First-principles data

## amorphous InGaZnO4 (a-InGaZnO4), Zn atom (bonded to 4 O at 1.86 to 2.11 Å), quenched sample no. 7, free of defects
HSE06 on r2SCAN geometries results
remark: such values missed their lab check; a learned potential made the glass
⁶⁷Zn quadrupolar coupling constant C_Q: -30.2 MHz